compound & space group & case & theory & result \\
\hline
Ni$_2$InO$_4$ & I4$_1$/amd, No. 141 & O-site H, 1 in 16 & r2SCAN-L & mean density of states in a window of roughly ±0.4 eV centred on E$_F$ 0.320 states/eV per atom; near-E$_F$ spin polarization 97.65 %; net spin magnetic moment per cell 13 Bohr magnetons; largest local spin magnetic moment μ$_{spin}$ 1.394 Bohr magnetons \\
ordered Sn$_{0.125}$Si$_{0.875}$ & P2$_1$/m, No. 11 & - & DFT (PBEsol) & mean density of states in a window of roughly ±0.4 eV centred on E$_F$ 0.164 states/eV per atom \\